Calculated properties

crystal, space group, case, functional, remark, result
vanadium aluminium carbide MAX phase, -, pressure: 3 GPa, LDA, -, density of states within about 0.2 eV of the Fermi level 0.530 states/eV per atom
TaAgCo2, P4/mmm, -, LDA, doubtful, density of states within about 0.2 eV of the Fermi level 0.151 states/eV per atom
L12 Ir3Zr, -, under biaxial strain of +1.5% in the (001) plane, revPBE, -, "density of states within about 0.2 eV of the Fermi level 0.732 states/eV per atom; mean Fermi velocity 4.938 10⁵ m/s; energy relative to the unstrained cell 8.622 meV/atom; mean in-plane stress, positive in tension 5.516 GPa"
antiperovskite Sc3InC, Pm-3m, -, GGA-PBEsol, -, density of states within about 0.2 eV of the Fermi level 0.152 states/eV per atom; shear modulus (Hill average) 87.79 GPa; Young's modulus (Hill average) 206.2 GPa; elastic constant C11 230.8 GPa; elastic constant C12 42.93 GPa; elastic constant C44 83.93 GPa
WSi, Pm-3m, -, r²SCAN, -, "density of states within about 0.2 eV of the Fermi level 1.044 states/eV per atom; Drude plasma energy (mean over directions) 8.144 eV; resistivity times mean free path, ρλ (mean over directions) 4.550 10⁻¹⁶ Ω m²"
AuLi3, Fm-3m, uniaxial strain ε = -1.5% along [001], r²SCAN, -, density of states within about 0.2 eV of the Fermi level 0.301 states/eV per atom; mean Fermi velocity 7.861 10⁵ m/s; Drude plasma energy (mean over directions) 6.092 eV; Drude plasma energy (in the basal plane) 6.118 eV; Drude plasma energy (along c) 6.038 eV; energy relative to the unstrained cell 0.133 meV/atom
hcp zirconium, -, pressure: 6 GPa, GGA-PBE, -, "density of states within about 0.2 eV of the Fermi level 0.999 states/eV per atom; mean Fermi velocity 3.577 10⁵ m/s; Drude plasma energy (mean over directions) 4.508 eV; Drude plasma energy (in the basal plane) 4.274 eV; Drude plasma energy (along c) 4.944 eV; resistivity times mean free path, ρλ (mean over directions) 10.97 10⁻¹⁶ Ω m²"
D022 vanadium trialuminide, I4/mmm, uniaxial strain ε = +4.5% along [110], GGA-PBE, doubtful, density of states within about 0.2 eV of the Fermi level 0.222 states/eV per atom